[transition-state theory on optB88-vdW//r2SCAN+rVV10] amorphous Si₃N₄ with 4.3 NH₂ and 4.3 NH per 100 Å² of surface, tetrakis(dimethylamido)hafnium adsorbed on a full inhibitor layer of phenol (bound by phenol → C6H5O* + H*; 1.7 per nm²), less one molecule per cell,, 1.16 nm² cell (remark: not checked against measurements; one patch of a glass that a learned potential made; the slab has a lower form; with estimated vibrations): molecular desorption activation energy from the local Arrhenius slope at 250 °C = 1.31 eV, common logarithm of k_des in s⁻¹ for the molecularly adsorbed species leaving intact at 150 °C = 7.4, common logarithm of k_des in s⁻¹ for the molecularly adsorbed species leaving intact at 250 °C = 10.4, common logarithm of k_des in s⁻¹ for the molecularly adsorbed species leaving intact at 350 °C = 12.4
[transition-state theory on optB88-vdW//r2SCAN+rVV10] amorphous HfO2 with 6.7 OH per nm², diethylzinc adsorbed on a full inhibitor layer of aniline (bound by aniline + OH* → C6H6N* + H2O; 4.2 per nm²), 1.19 nm² cell (remark: not checked against measurements; one patch of a glass that a learned potential made; with estimated vibrations): molecular desorption activation energy from the local Arrhenius slope at 250 °C = 0.57 eV, common logarithm of k_des in s⁻¹ for the molecularly adsorbed species leaving intact at 150 °C = 10.2, common logarithm of k_des in s⁻¹ for the molecularly adsorbed species leaving intact at 250 °C = 11.5, common logarithm of k_des in s⁻¹ for the molecularly adsorbed species leaving intact at 350 °C = 12.4
[transition-state theory on r2SCAN+rVV10] amorphous WO3 with 4.1 OH per nm² (a model of tungsten's native oxide), reaction O-H* + Ru(chd)(CO)3 → O-Ru(CO)3(chd·H)* (Ru(chd)(CO)3 = tricarbonyl(1,3-cyclohexadiene)ruthenium), 1.46 nm² cell, gas at 10 Pa (remark: this method missed its lab check on sticking probabilities; a higher saddle may lie on the way; one patch of a glass that a learned potential made): Arrhenius parameter Ea for the rate constant from the adsorbed state at 250 °C = 0.72 eV, log10 of the attempt frequency for reaction from the adsorbed state in s⁻¹ at 250 °C = 11.8, log10 of the rate constant from the adsorbed state in s⁻¹ at 250 °C = 4.9, log10 of the back-reaction rate constant in s⁻¹ at 250 °C = 5.6, log10 of the one-way (forward) rate per site in s⁻¹ at 250 °C, with no reverse reaction = -2.2
[transition-state theory on rev-vdW-DF2//r2SCAN+rVV10] clean (0001) facet of Ru, bis(N,N'-diisopropylacetamidinato)cobalt adsorbed, 1.57 nm² cell, gas at 10 Pa (remark: this method missed its lab check on desorption; the adsorbed molecule has a nearly broken bond): log10 θeq of the intact molecule at 250 °C, neglecting reactions = 0.0
[ωB97M-V//r2SCAN+rVV10] amorphous Ta₂O₅ with 4.7 OH per nm² on which Mo(cht)(CO)₃ has adsorbed as Mo(cht)(CO)₂* with release of CO, H2 adsorbed, 1.27 nm² cell (remark: not checked against measurements; one patch of a glass that a learned potential made; the slab has a lower form): energy of molecular adsorption, with negative values meaning bound = -0.16 eV
[optB88-vdW//r2SCAN+rVV10] clean (110) facet of W, reaction Y(MeCp)3 → C18H20Y* + H* (by C-H scission; Y(MeCp)3 = tris(methylcyclopentadienyl)yttrium) at a full inhibitor layer of (dimethylamino)trimethylsilane (bound by SiMe3(NMe2) → SiC5H14N* + ½ H2; 2.0 per nm²), less one molecule per cell,, 1.48 nm² cell (remark: not checked against measurements): ETS − E(separated reactants) = -1.12 eV, activation barrier relative to the adsorbed state = 1.18 eV, ΔETS, inhibited minus uninhibited surface, each at its best site = 1.85 eV, reaction energy with the products still adsorbed, referenced to the separated reactants = -2.27 eV
[r2SCAN+rVV10] bare TiN(100), reaction Mo(CO)6 → Mo(CO)5* + CO* at a full inhibitor layer of iodoethane (bound by EtI → C2H5* + I*; 1.7 per nm²), 1.78 nm² cell (remark: not checked against measurements; its electronic state is in doubt; the inhibitors move aside, over an unknown barrier): activation barrier relative to the adsorbed state = 0.95 eV, reaction energy with the products still adsorbed, referenced to the separated reactants = -1.25 eV
[transition-state theory on optB88-vdW//r2SCAN+rVV10] Si(100)-2×1 fully covered by H–Si–Si–OH dimers with the same orientation along the row, reaction Si-H* + Ru(tmm)(CO)3 → Si-Ru(CO)3(tmm·H)* (Ru(tmm)(CO)3 = tricarbonyl(trimethylenemethane)ruthenium), 1.18 nm² cell, gas at 10 Pa (remark: r2SCAN+rVV10 missed its lab check on sticking probabilities; from a constrained structure, not a true saddle; the product can fall back, so it assumes a further step that takes 1 s; with estimated vibrations): common logarithm of the net per-site reaction rate in s⁻¹ at 150 °C, competition from other reactions ignored = -12.8, common logarithm of the net per-site reaction rate in s⁻¹ at 250 °C, competition from other reactions ignored = -10.6, common logarithm of the net per-site reaction rate in s⁻¹ at 350 °C, competition from other reactions ignored = -9.6, common logarithm of the net per-site reaction rate in s⁻¹ at 450 °C, competition from other reactions ignored = -10.2
[transition-state theory on optB88-vdW//r2SCAN+rVV10] wurtzite CoO(0001) with 5.7 bridging OH per nm² (a model of native cobalt oxide), reaction [C4H9S]* + Ru(tmm)(CO)3 → [C4H9S]Ru(tmm)(CO)2* + CO (Ru(tmm)(CO)3 = tricarbonyl(trimethylenemethane)ruthenium) at a full inhibitor layer of butanethiol (bound by BuSH + OH* → C4H9S* + H2O; 5.7 per nm²), 1.40 nm² cell, gas at 10 Pa (remark: not checked against measurements; from a constrained structure, not a true saddle; this method nearly closes the oxide's gap; with estimated vibrations): Arrhenius parameter Ea for the rate constant from the adsorbed state at 250 °C = 6.58 eV, log10 of the rate constant from the adsorbed state in s⁻¹ at 250 °C = -50.4, log10 of the probability of reaction per gas-surface collision at 250 °C = -64.2
[optB88-vdW//r2SCAN+rVV10] methylated a-SiO₂ (SiOCH model) with 2.8 Si-CH₃ and 1.4 OH per nm², reaction [C2H3O2]* + Ru(acac)2(CO)2 → [C2H3O2]Ru(acac)2(CO)* + CO (Ru(acac)2(CO)2 = bis(acetylacetonato)dicarbonylruthenium) at a full inhibitor layer of acetic acid (bound by AcOH + OH* → C2H3O2* + H2O; 0.7 per nm²), 1.45 nm² cell (remark: not checked against measurements; crowded by its periodic images; one patch of a glass that a learned potential made; the slab may have a lower form): activation barrier relative to the adsorbed state = 2.86 eV
[transition-state theory on rev-vdW-DF2//r2SCAN+rVV10] bare Cu(111), reaction [C6H6N]* + Ru(EtCp)2 → EtCp* + [C6H6N]Ru(EtCp) (Ru(EtCp)2 = bis(ethylcyclopentadienyl)ruthenium) at a full inhibitor layer of aniline (bound by aniline → C6H6N* + ½ H2; 5.4 per nm²), less one molecule per cell,, 1.48 nm² cell, gas at 10 Pa (remark: not checked against measurements; a higher saddle may lie on the way; a surface atom is drawn up, over an unknown barrier; an inhibitor lifts off the surface, over an unknown barrier; from a constrained structure, not a true saddle; the products lie above the transition state; with estimated vibrations): log10 of the rate constant from the adsorbed state in s⁻¹ at 250 °C = -20.7
[r2SCAN+rVV10] bare Mo(110), reaction [O]* + MoO2Cl2 → Cl* + [O]MoO2Cl* at a full inhibitor layer of pivalic acid (bound by tBuCOOH → C5H9O* + O* + ½ H2; 2.6 per nm²), 1.54 nm² cell (remark: not checked against measurements; what leaves is a radical): reaction energy from the separated reactants to the separated products = 3.02 eV
[transition-state theory on rev-vdW-DF2//r2SCAN+rVV10] bare C54-TiSi2(001), tetrakis(dimethylamido)hafnium adsorbed on a full inhibitor layer of ethanol (bound by EtOH → C2H5O* + H*; 5.1 per nm²), less one molecule per cell,, 1.57 nm² cell, gas at 10 Pa (remark: not checked against measurements; the slab has a lower form; with estimated vibrations): log10 θeq of the intact molecule at 250 °C, neglecting reactions = -9.2
[r2SCAN+rVV10] amorphous MoO3 with 4.1 OH per nm² (a model of molybdenum's native oxide), carrying the product of MoOCl4 → MoOCl3* + Cl*, H2 adsorbed, 1.46 nm² cell (remark: one patch of a glass that a learned potential made; the precursor's own reaction is doubtful): d(H_ads–O_surf), shortest = 2.99 Å, sum of the Bader net atomic charges over the adsorbed molecule = 0.00 e
[r2SCAN+rVV10] bare tetragonal W2N(001), of the β-Mo2N type, reaction Hf(NMe2)4 → Hf(NMe2)3* + NMe2* (Hf(NMe2)4 = tetrakis(dimethylamido)hafnium), 1.46 nm² cell (remark: not checked against measurements; the slab has a lower form): reaction energy with the products still adsorbed, referenced to the separated reactants = -4.68 eV
[transition-state theory on rev-vdW-DF2//r2SCAN+rVV10] hydroxylated m-ZrO₂(-111) with 4.5 bridging OH/nm², reaction O-H* + Zr(NMe2)4 → O-Zr(NMe2)3* + HNMe2 (Zr(NMe2)4 = tetrakis(dimethylamido)zirconium) at a full inhibitor layer of butanethiol (bound by BuSH + OH* → C4H9S* + H2O; 3.0 per nm²), 1.33 nm² cell, gas at 10 Pa (remark: not checked against measurements; an unconfirmed saddle; other bonds change too; the true top may be higher; with estimated vibrations): common logarithm of the net per-site reaction rate in s⁻¹ at 150 °C, competition from other reactions ignored = -3.1, common logarithm of the net per-site reaction rate in s⁻¹ at 250 °C, competition from other reactions ignored = -4.0, common logarithm of the net per-site reaction rate in s⁻¹ at 350 °C, competition from other reactions ignored = -4.5